Calculated properties

tetragonal ZrRhPdAl (I$\bar{4}$m2), neutral zirconium-on-rhodium antisite ($\mathrm{Zr_{Rh}}$), supercell size: 32 atoms, reference: pure elements by PBEsol -> ΔE$_f$ 2.31 eV
Pd8Zn2Sb (C2/m), (110) surface, 7.7 Å film by vdW-DF-cx -> E$_{vac}$ − E$_F$ 4.50 eV